First-principles data

r²SCAN run on tetragonal Ir3TiSc2 (P4/mmm, tetragonal) finished: R(450 nm) = 46 %, R(550 nm) = 48 %, R(633 nm) = 58 %, R(650 nm) = 59 %
r²SCAN run on tetragonal NiBaS2 (P4/nmm, tetragonal) finished: R(450 nm) = 20 %, R(550 nm) = 16 %, R(633 nm) = 20 %, R(650 nm) = 22 %